Calculated properties

With r²SCAN, we obtain for Pd at a Σ = 13 (431)[-111] symmetric tilt GB in body-centred cubic Mo (substituting for Mo 2.3 Å from the boundary plane, one solute atom per 1.01 nm²) (remark: this method missed its lab check) a segregation energy from a substitutional site in bulk Mo (negative if bound) of -0.55 eV.